Computed values

r²SCAN run on Ni12Sn3Si (space group P4/mmm) finished: Fermi-level DOS including spin-orbit effects = 0.40 per eV per atom
r²SCAN run on Y6NiSe5 (space group C2/m) finished: average Bader volume of Y = 16.2 Å^3, average Bader volume of Ni = 31.1 Å^3, average Bader volume of Se = 32.2 Å^3
r2SCAN+rVV10 run on monoclinic UTl5Te4 (space group C2/m, monoclinic) finished: PDOS(E_F) of thallium 6s orbitals per eV per atom of Tl = 0.010, PDOS(E_F) of thallium 6p orbitals per eV per atom of Tl = 0.15, PDOS(E_F) of uranium 6d orbitals per eV per atom of U = 0.080, PDOS(E_F) of uranium 5f orbitals per eV per atom of U = 0.64, PDOS(E_F) of tellurium 5s orbitals per eV per atom of Te = 0.017, PDOS(E_F) of tellurium 5p orbitals per eV per atom of Te = 0.056
r2SCAN+rVV10 run on monoclinic InLaBaS4 (space group P21/m, monoclinic) finished: ∂E_g/∂p = -92.7 meV/GPa, calculated band-gap deformation potential dE_g/d ln V = 3.41 eV, bulk modulus = 36.8 GPa
r2SCAN+U run on trigonal IrFe2Sr3O9 (space group P-3m1, trigonal) finished: mean atoms-in-molecules (AIM) charge on Sr = 1.65 e, mean atoms-in-molecules (AIM) charge on Fe = 1.91 e, mean atoms-in-molecules (AIM) charge on Ir = 2.25 e, mean atoms-in-molecules (AIM) charge on O = -1.22 e
r²SCAN run on rhombohedral KAsP2O8 (space group R-3, rhombohedral) finished: formation energy per atom = -2.05 eV per atom
r²SCAN run on Ti4TaBi (space group P-1) finished: total spin moment (SOC included) = 1.96 μB per formula unit
r2SCAN+rVV10 run on SbSe2 (space group P-3m1) finished: plasma frequency ω_p = 3.77 eV, rms band velocity at the Fermi level = 5.29 ×10⁵ m/s, bulk resistivity × electron mean free path = 19.4 ×10⁻¹⁶ Ω m², minimum unscreened plasma frequency = 2.95 eV, plasma frequency along the direction where it is highest = 4.12 eV, best-axis ρλ = 16.8 ×10⁻¹⁶ Ω m²